Computed values

A surface Hf atom (bonded to 6 O, and to Cl of the adsorbate; 1.3 Å below the adsorbate-free surface's top heavy atom) beside reacted SiMe2Cl2 (split into C2H6ClSi (on O) and Cl (on Hf)) on a-HfO$_2$ (6.7 OH/nm²) (coverage 0.84 per nm²) was studied in r2SCAN+rVV10 (remark: one small patch, and a learned potential made the glass; other products may be lower), where its shortest bond length Hf-O equals 2.03 Å, its longest bond length Hf-O equals 2.34 Å and its bond length Hf-Cl (to the adsorbate) equals 2.53 Å.